GGA-PBE gives CdZn3O4 [Cm] (remark: doubtful: it includes the strain energy of another functional's geometry) an enthalpy of formation of -1.29 eV/atom.

GGA-PBEsol gives CdZnSn2O6 [R3, No. 146] (-2.25% isotropic strain within the (10-10) plane) a lattice parameter c of 14.08 Å, a mass density of 7.134 g/cm³, a mean nearest-neighbor separation of 2.046 Å, a shortest bond length from Cd to its first coordination sphere of 2.169 Å, a maximum distance from Cd to its first-shell neighbors of 2.524 Å and a (10-10) out-of-plane strain of 2.117 %.